Computed values

[r²SCAN] Ta3Pd2Zn [P4mm], on the lattice of Zr3Pd2Zn: average nearest-neighbor distance = 2.802 Å, average distance from the Ta site to its first coordination shell = 3.082 Å
[optPBE-vdW] monoclinic Pt2Se4TaTe2 [#12]: ΔH_f = -0.3 eV/atom
[PET-OMAD-S (machine-learned potential)] monoclinic Au3C6KNa2 [#12]: arithmetic mean of the Voigt and Reuss shear moduli = 21.53 GPa, Young's modulus (Voigt–Reuss–Hill average) = 55.65 GPa, highest Γ-point phonon frequency of the simulation cell = 1980 cm^-1, mixing energy relative to NaAuC2 and KAuC2 in the P4/mmm structure = 13.87 meV atom⁻¹, Poisson's ratio (Voigt–Reuss–Hill average) = 0.292, longitudinal acoustic velocity (polycrystalline average) = 3.751 km/s
[r²SCAN] BaMoBiO6 [P312] (remark: without LO-TO splitting): highest phonon wavenumber at q = 0 (without LO–TO splitting) = 702 cm^-1
[HSE06] W3NbMo2Ru3Ni3 [P-1] (remark: doubtful: the average over energy may be far from the value at the Fermi level itself, and can even change the other way): density of states within about 0.4 eV of the Fermi energy = 0.462 states/eV per atom
[r²SCAN] hexagonal Hf2N2Se [#194]: length of lattice vector a = 3.616 Å, unit-cell edge length c = 13.18 Å, density = 10.32 g/cm³, average nearest-neighbor distance = 2.283 Å, shortest Hf–X distance (X any atom) = 2.131 Å
[vdW-DF-C09] tetragonal LiN2Ta [#122]: V/N = 13 Å^3/atom
[MACE-MPA-0 (machine-learned potential)] trigonal BeCaSSe [#156] (remark: without LO-TO splitting): highest phonon wavenumber at q = 0 (without LO–TO splitting) = 494 cm^-1
[HSE06] tetragonal Br3ClCsGeRb [#107]: ΔH_f = -1.4 eV/atom
[WC] monoclinic Ga2Ge2O7 [#12]: calculated min. direct gap = 2.704 eV
[HSE06] monoclinic CdGeO4SnZn [#6], shear strain of +1.5% between the [010] and [001] directions: calculated band gap = 1.7 eV
[PET-OMat-S (machine-learned potential)] tetragonal Cu2IrNi [#99]: V/N = 12 Å^3/atom